First-principles data

According to r2SCAN+rVV10, a vacuum-separated Hf0.5Zr0.5O2 (101) slab containing 8 cation planes and constructed from the non-centrosymmetric orthorhombic structure (space group Pca2_1) (P ∥ c, alternating Hf/Zr planes, 1 H2O(ads) per face and 1 H⁺ moved (P+ face → P− face) per 37 Å²) (remark: not checked against measurements) has a mean bond length in cation layer 7 (counted from the polarization's positive face) of 2.144 Å and a mean bond length in cation layer 8 (counted from the polarization's positive face) of 2.098 Å.